{"formula": "hexagonal Pt5Si", "sg": "P-62m", "xc": "r2SCAN meta-GGA", "remark": "doubtful: it includes the strain energy of another functional's geometry", "E_form [eV/atom]": -0.12}
{"formula": "orthorhombic indium tantalate (InTaO4)", "sg": "Cmcm", "case": "under biaxial strain of -1.6% in the (001) plane", "xc": "optB88-vdW", "electron effective mass m* [m0]": 0.60}
{"formula": "tetragonal ScPb2TaO6", "sg": "P4/mmm", "xc": "LAK", "remark": "doubtful: it includes the strain energy of another functional's geometry", "E_form [eV/atom]": -2.69}
{"formula": "Cr2GaN MAX phase", "xc": "DFT (PBEsol)", "total magnetic moment per atom [μB per atom]": 0.16}
{"formula": "cubic Cs2ThCl6", "sg": "Fm-3m", "xc": "DFT (PBEsol)", "calculated lowest direct bandgap [eV]": 4.901}
{"formula": "scheelite ErAsO4", "xc": "DFT (PBEsol)", "max. atomic spin moment m_s [Bohr magnetons]": 2.868}
{"formula": "orthorhombic Cs2SeS2", "sg": "Cmc2_1", "xc": "DFT-LDA", "electron effective mass m* [m0]": 0.61}
{"formula": "rhombohedral Cu3AuS2", "sg": "R32", "case": "[0001] axis strained uniaxially by +3%", "xc": "DFT (PBEsol)", "electron effective mass m* [m0]": 0.56}
{"formula": "cubic NiMo", "sg": "Pm-3m", "xc": "PET-OMat-S (machine-learned potential)", "atomic volume [Å³/atom]": 13.4}
{"formula": "Sc3InGa2Al4N10", "sg": "C2", "xc": "HSE06 hybrid DFT", "calculated lowest direct bandgap [eV]": 3.792}
{"formula": "K2CdGe", "sg": "Cmcm", "case": "on the lattice of K2CdSn", "xc": "r2SCAN0", "calculated lowest direct bandgap [eV]": 1.470}
{"formula": "orthorhombic Au8In2SnPbSb4", "sg": "Cmmm", "xc": "HSEsol+SOC", "N(E) within ~0.4 eV of E_F [states/eV per atom]": 0.374}
{"formula": "rhombohedral Ba4BiO6", "sg": "R-3c", "case": "under biaxial strain of +2.4% in the (10-10) plane", "xc": "DFT (PBEsol)", "N(E) within ~0.4 eV of E_F [states/eV per atom]": 0.235, "E(ε) − E(0) [meV atom⁻¹]": 8.641, "average in-plane stress (tensile positive) [GPa]": 2.970}
{"formula": "monoclinic In4AsP3S8Se8", "sg": "C2", "xc": "DFT (PBEsol)", "E_form [eV/atom]": -0.27}
{"formula": "trigonal ordered PtSe1.2Te0.8", "sg": "P-3m1", "case": "[1-100] axis strained uniaxially by -0.75%", "xc": "r2SCAN+D3(BJ)", "calculated band-gap energy [eV]": 0.00}
{"formula": "tetragonal Zr2PtPd3Si4", "sg": "P-4m2", "xc": "SCAN", "N(E) within ~0.2 eV of E_F [states/eV per atom]": 0.384}